DFT results

At the PBEsol on HSE06 bands + SOC level, boron monoselenide (space group R-3m, no. 166) (remark: doubtful) shows a hole mobility parallel to c at room temperature of 566.3 cm² V⁻¹ s⁻¹.